Task: estimate the HSE06+D3 result for C20H16Br2 (P-1) (at 1.5 GPa).
Answer: maximum distance from H to its first-shell neighbors 1.084 angstrom and change in cell volume -10.10 %

Q: What does r2SCAN+D3(BJ) give for C34H30N4S2 (P-1) (at 4 GPa)?
A: The maximum distance from H to its first-shell neighbors is 1.093 angstrom and the change in cell volume is -17.30 %.

Q: What does HSE06+D3 give for Ge2H4O2SSe (Pc, no. 7) (at a pressure of 3 GPa)?
A: The maximum distance from H to its first-shell neighbors is 1.514 angstrom and the change in cell volume is -13.14 %.

Task: estimate the r2SCAN+D3(BJ) result for C9H5N (P-1) (+1.5% biaxial strain in the (001) plane).
Answer: maximum distance from H to its first-shell neighbors 1.085 angstrom and perpendicular strain ε⊥ along the (001) normal -0.928 %

Task: estimate the HSE06+D3 result for C7H9N (Fdd2) (at 2 GPa).
Answer: maximum distance from H to its first-shell neighbors 1.091 angstrom and change in cell volume -12.30 %

Task: estimate the HSE06+D3 result for C7H8N4S (P21) (-2% biaxial strain in the (001) plane).
Answer: maximum distance from H to its first-shell neighbors 1.092 angstrom

Q: What does r2SCAN+D3(BJ) give for C18H8N4O2 (C2/m, no. 12) (at a pressure of 2 GPa)?
A: The maximum distance from H to its first-shell neighbors is 1.082 angstrom and the change in cell volume is -8.552 %.

Q: What does HSE06+D3 give for C14H4S12 (P-1) (at 6 GPa)?
A: The maximum distance from H to its first-shell neighbors is 1.082 angstrom and the change in cell volume is -23.77 %.

Task: estimate the r2SCAN+D3(BJ) result for C4H4GaI3N2 (P-1, no. 2) (biaxial ε∥ = +1.6%, (001) plane).
Answer: maximum distance from H to its first-shell neighbors 1.083 angstrom and perpendicular strain ε⊥ along the (001) normal -1.149 %

Task: estimate the r2SCAN+D3(BJ) result for C2H5Cl (P21/c) (at 2 GPa).
Answer: maximum distance from H to its first-shell neighbors 1.089 angstrom and change in cell volume -13.58 %

Task: estimate the r2SCAN+D3(BJ) result for C6NH6Br3 (P2_1/m, no. 11) (biaxial ε∥ = -3%, (001) plane).
Answer: maximum distance from H to its first-shell neighbors 1.085 angstrom

Q: What does HSE06+D3 give for phenanthrene (C14H10) (at a pressure of 2 GPa)?
A: The maximum distance from H to its first-shell neighbors is 1.084 angstrom and the change in cell volume is -11.83 %.

Q: What does r2SCAN+rVV10 give for Si2H2Cl4 (P21/c) (+0.5% uniaxial strain along [001])?
A: The maximum distance from H to its first-shell neighbors is 1.475 angstrom.

Task: estimate the r2SCAN+D3(BJ) result for C4H6N4O3S2 (P-1, no. 2) (biaxial ε∥ = -1.5%, (100) plane).
Answer: maximum distance from H to its first-shell neighbors 1.093 angstrom

Task: estimate the HSE06+D3 result for C8H16N2O8S2 (P-1, no. 2) (at a pressure of 3 GPa).
Answer: maximum distance from H to its first-shell neighbors 1.336 angstrom and change in cell volume -10.00 %

Q: What does r2SCAN+D3(BJ) give for C8H7Cl4N2O2 (P2_1/m, no. 11) (at a pressure of 1.5 GPa)?
A: The maximum distance from H to its first-shell neighbors is 1.090 angstrom and the change in cell volume is -6.987 %.

Task: estimate the HSE06+D3 result for C8H10N14O4 (P-1, no. 2) (biaxial ε∥ = -1%, (001) plane).
Answer: maximum distance from H to its first-shell neighbors 1.085 angstrom

Task: estimate the r2SCAN+D3(BJ) result for C7H5Br2NO2 (P-1, no. 2) (uniaxially strained by -1% along [001]).
Answer: maximum distance from H to its first-shell neighbors 1.088 angstrom

Task: estimate the r2SCAN+D3(BJ) result for C8H28F6N2O4V2 (P-1, no. 2) (at a pressure of 2 GPa).
Answer: maximum distance from H to its first-shell neighbors 1.086 angstrom and change in cell volume -8.261 %

Task: estimate the rVV10 result for C52H46O4 (P-1) (at 1 GPa).
Answer: maximum distance from H to its first-shell neighbors 1.105 angstrom and change in cell volume -5.650 %

Task: estimate the r2SCAN+D3(BJ) result for C14H12O8S4 (P-1, no. 2).
Answer: maximum distance from H to its first-shell neighbors 1.090 angstrom

Q: What does r2SCAN+D3(BJ) give for C8H18N2Te4 (C2/m, no. 12) (biaxial ε∥ = -1.5%, (100) plane)?
A: The maximum distance from H to its first-shell neighbors is 1.096 angstrom.

Q: What does HSE06+D3 give for C3H3N7O3 (P-1, no. 2) (biaxial ε∥ = +1.6%, (100) plane)?
A: The maximum distance from H to its first-shell neighbors is 1.090 angstrom and the perpendicular strain ε⊥ along the (100) normal is -0.794 %.

Q: What does r2SCAN+D3(BJ) give for C6H3F3 (C2/c, no. 15) (at a pressure of 1.5 GPa)?
A: The maximum distance from H to its first-shell neighbors is 1.079 angstrom and the change in cell volume is -10.02 %.

Task: estimate the r2SCAN+D3(BJ) result for C12H14Ru (P2_12_12_1, no. 19).
Answer: maximum distance from H to its first-shell neighbors 1.099 angstrom

Q: What does HSE06+D3 give for C16H8F6O6S2 (P-1, no. 2) (at a pressure of 6 GPa)?
A: The maximum distance from H to its first-shell neighbors is 1.077 angstrom and the change in cell volume is -19.88 %.

Q: What does HSE06+D3 give for C10H4Cl2N2S (P-1, no. 2) (at a pressure of 1.5 GPa)?
A: The maximum distance from H to its first-shell neighbors is 1.082 angstrom and the change in cell volume is -10.36 %.

Q: What does r2SCAN+D3(BJ) give for C2H4N4 (P21/c) (at 0.5 GPa)?
A: The maximum distance from H to its first-shell neighbors is 1.040 angstrom and the change in cell volume is -2.869 %.

Q: What does r2SCAN+D3(BJ) give for C10H6S2 (P-1) (at 1 GPa)?
A: The maximum distance from H to its first-shell neighbors is 1.081 angstrom and the change in cell volume is -6.404 %.

Task: estimate the r2SCAN result for H4MnO2Cl2 (C2/m, no. 12) (uniaxially strained by -1.5% along [001]) (remark: not the ground state).
Answer: maximum distance from H to its first-shell neighbors 0.976 angstrom and average Poisson strain 0.445 %

Task: estimate the r2SCAN+D3(BJ) result for C4H6I2N2Zn (Cmcm, no. 63) (at a pressure of 2 GPa).
Answer: maximum distance from H to its first-shell neighbors 1.090 angstrom and change in cell volume -13.37 %

Q: What does r2SCAN+D3(BJ) give for C10H4Br2N4S4 (P2_1/c, no. 14) (at a pressure of 4 GPa)?
A: The maximum distance from H to its first-shell neighbors is 1.080 angstrom and the change in cell volume is -16.15 %.